First-principles data

- aqueous HF$_{2}$⁻ + SiF$_{3}$-N(SiH$_{3}$)$_{2}$ (nitride cluster model), fourth transition state of Si-N bond cleavage, 4 further explicit waters, etchant at 1 mol/L, associative path; at this point: Si-N breaks: B3LYP-D4/C-PCM Si-N distance (bond to the leaving group) 3.404 Å, magnitude of the imaginary frequency 36 cm-1